Computed values

PBEsol gives Sc5YN6 (P4/mmm) an average volume per atom of 11.8 Å^3/atom.
revPBE predicts that Ta2Nb3C5 (Immm) (-1.5% uniaxial strain along [100]) has an average volume per atom of 11.3 Å^3/atom.
PBE gives Ca3CdCu2O6 (P2/m) an average volume per atom of 12.9 Å^3/atom.
PBE predicts that Ru2Co3Si10 (I4/mmm) has an average volume per atom of 13.8 Å^3/atom.